DFT results

IrO2 (space group P42/mnm), vacancy-mediated bismuth diffusion, Ir-site substitutional–vacancy pair, vacancy also on the Ir site / DFT-r2SCAN / bismuth Bader net charge in the minimum-energy state: 2.39 e / magnetic moment of the bismuth atom in the minimum-energy configuration: 0 μB / relaxation volume in the lowest-energy state: 4.2 Å3 / closest Bi-O contact in the lowest-energy structure: 2.08 Å